* near-interface O vacancy in a-SiO2/β-Ga2O3(-201), 6.1 Å into the β-Ga2O3 from interface 1, at a site bonded to 4 Ga: HSE (remark: one site in one model; not converged with the cell's size; this method missed its lab check; includes rebonding) ΔQ (+2/0) 12.3 amu^½ Å
* diamond cubic Si [Fd-3m], S on Si's site next to Sb on Si's site, net spin 0 μB at charge +1 and 1 μB at charge 0: r²SCAN (remark: it has rearranged away from the named sites; depends on the cell's size) ΔQ (+1/0) 0.51 amu^½ Å, largest atom displacement on changing charge state, +1/0 0.06 Å
* tetragonal SrTiO3, osmium substitutional on titanium, net spin 3 μB at charge +1 and 2 μB at charge 0: HSE (remark: depends on the cell's size; may include a distortion of the host itself) ΔQ (+1/0) 1.47 amu^½ Å, largest atom displacement on changing charge state, +1/0 0.08 Å
* 3C-SiC [F-43m], Zn on Si's site, net spin 1 μB at charge -1 and 0 μB at charge -2: HSE ΔQ (-1/-2) 1.02 amu^½ Å, largest atom displacement on changing charge state, -1/-2 0.09 Å
* CaF2 [Fm-3m, no. 225], lanthanum substitutional on calcium, net spin 0 μB at charge +1 and 1 μB at charge 0: r²SCAN ΔQ (+1/0) 2.66 amu^½ Å, largest atom displacement on changing charge state, +1/0 0.17 Å
* rutile SnO2 [P42/mnm, no. 136], carbon substitutional on oxygen, net spin 1 μB at charge +5 and 0 μB at charge +4, in a metastable form at charge +5: DD-r2SCAN (remark: it has rearranged away from the named sites; one charge is never the lowest (negative U); the same atoms are lower as another defect; an unsure charge correction) ΔQ (+5/+4) 4.61 amu^½ Å, largest atom displacement on changing charge state, +5/+4 0.36 Å
* GaN, boron substitutional on gallium next to an arsenic substitutional on nitrogen, net spin 0 μB at charge +2 and 1 μB at charge +1: r²SCAN (remark: one charge would lose its carrier to a band) ΔQ (+2/+1) 4.42 amu^½ Å, largest atom displacement on changing charge state, +2/+1 0.57 Å
* zinc-blende GaAs [F-43m], Zn on Ga's site next to a vacancy of As, net spin 1 μB at charge +1 and 0 μB at charge 0, in a metastable form at charge 0: HSE (remark: one charge is never the lowest (negative U)) ΔQ (+1/0) 9.40 amu^½ Å, largest atom displacement on changing charge state, +1/0 0.85 Å
* ZnSe, selenium monovacancy, net spin 1 μB at charge +1 and 0 μB at charge 0: HISS (remark: one charge is never the lowest (negative U)) ΔQ (+1/0) 12.18 amu^½ Å, largest atom displacement on changing charge state, +1/0 0.88 Å
* rhombohedral LaAlO3 [R-3c, no. 167], vanadium substitutional on aluminum, net spin 0 μB at charge +2 and 1 μB at charge +1: DD-r2SCAN ΔQ (+2/+1) 1.60 amu^½ Å, largest atom displacement on changing charge state, +2/+1 0.09 Å
* monoclinic ZrO2 [P21/c], Ir on Zr's site, net spin 1 μB at charge -4 and 0 μB at charge -5: HSE (remark: it has rearranged away from the named sites; one charge is never the lowest (negative U)) ΔQ (-4/-5) 3.49 amu^½ Å, largest atom displacement on changing charge state, -4/-5 0.17 Å
* low quartz (SiO2), interstitial hydrogen next to a silicon monovacancy, net spin 1 μB at charge -2 and 0 μB at charge -3, in a metastable form at charge -2: DD-r2SCAN (remark: one charge is never the lowest (negative U); an unsure charge correction) ΔQ (-2/-3) 2.44 amu^½ Å, largest atom displacement on changing charge state, -2/-3 0.26 Å